Simulation summary

At the r²SCAN molecular dynamics level, the recoil ejection of AlF from the surface of initially clean Al(110) with 1.1 F atoms added per nm² (recoil: 2.492 eV to whole AlF, direction: outward normal, Al-Al bonds to surface: 7, depth of group's Al below highest atom: 1.68 Å, cell: 0.90 nm², temperature: 0 K, one trajectory) shows a max. displacement in the slab as the AlF group gets clear of 0.19 angstrom.